{"formula": "IrZnGa", "sg": "P-62m, #189", "case": "neutral gallium monovacancy, simulation box of 27 atoms", "xc": "hybrid DFT (HSE06)", "average DOS within approximately ±0.4 eV of the Fermi level [states/eV per atom]": 0.290}
{"formula": "Pd3Se2", "sg": "Cmcm", "case": "(100) surface, 5.4 Å film", "xc": "r2SCAN+SOC", "remark": "doubtful", "average DOS within approximately ±0.2 eV of the Fermi level [states/eV per atom]": 0.434}
{"formula": "FeAl6Ge2", "sg": "P-62m", "xc": "DFT (r2SCAN)", "formation enthalpy [eV atom⁻¹]": -0.03}
{"formula": "Pd2BiO4", "sg": "P-1, #2", "case": "lead substituting for bismuth, 1 of 4 replaced", "xc": "v2-sregTM", "average DOS within approximately ±0.4 eV of the Fermi level [states/eV per atom]": 0.151}
{"formula": "V3Al", "sg": "Pm-3n", "case": "Mo substituting for Al, 1 in 8", "xc": "DFT (PBEsol)", "substitution energy [eV]": 0.01}
{"formula": "SnNb2O6", "sg": "C2/c, #15", "case": "tantalum substituting for niobium, 1 of 8 replaced", "xc": "DFT (PBEsol)", "substitution energy [eV]": -0.62}
{"formula": "Ni7Al3", "sg": "C2/m, #12", "case": "neutral aluminum monovacancy (next to 2 Al and 10 Ni), simulation box of 30 atoms", "xc": "r2SCAN+rVV10", "average DOS within approximately ±0.4 eV of the Fermi level [states/eV per atom]": 0.868}
{"formula": "Ti3VCo4(110) surface", "sg": "P4/mmm, #123", "case": "10.4-Å-thick slab", "xc": "DFT (r2SCAN)", "remark": "doubtful", "average DOS within approximately ±0.2 eV of the Fermi level [states/eV per atom]": 0.624, "degree of spin polarisation around E_F [%]": 29.84, "largest local magnetic moment (spin contribution) [Bohr magnetons]": 1.714}
{"formula": "KAuS3", "sg": "C2/c, #15", "case": "neutral sulfur monovacancy (4-fold site), simulation box of 30 atoms", "xc": "DFT (r2SCAN)", "computed widest band gap in the vicinity of the Fermi level [eV]": 1.637, "computed highest occupied to lowest unoccupied eigenvalue gap [eV]": 1.637}
{"formula": "MgHg3SeTe3", "sg": "R3m, #160", "xc": "DFT (PBEsol)", "lowest Γ-point phonon frequency excluding acoustic modes (imaginary reported as negative) [cm⁻¹]": 16.50}
{"formula": "HfRhCoIn", "sg": "I-4m2, #119", "case": "iron substituting for cobalt, 1 of 8 replaced", "xc": "DFT (r2SCAN)", "a-axis lattice constant [Å]": 4.503, "c-axis length [Å]": 6.357, "average distance from the dopant site to its 8 nearest neighbors [Å]": 2.752, "relative change in mean atomic volume [%]": 0.062}
{"formula": "InSbSSe2", "sg": "P3m1", "case": "sheet, 1 layer", "xc": "r2SCAN+D3(BJ)", "harmonic average of the effective mass of holes over crystal directions [mₑ]": 0.398}